DFT results

vdW-DF2 run on Bi2SSe2 (space group #160) finished: formation enthalpy = -0.40 eV per atom
DFT-PBEsol run on Sc2PtAl4Pb2 (space group #139) finished: DOS within ~0.2 eV of E_F = 0.385 states/eV per atom